DFT results

| Crystal | Symmetry | Functional | Remark | N(E) within ~0.4 eV of E$_F$ [states/eV per atom] |
|---|---|---|---|---|
| LaO | Fm-3m | r²SCAN | doubtful | 0.417 |